Calculated properties

PBEsol run on Hf2CrB6 [P6/mmm], (10-10) surface, 9.2 Å film (remark: doubtful) finished: average DOS within approximately ±0.2 eV of the Fermi level = 0.325 states/eV per atom, largest atomic spin magnetic moment = 1.033 μB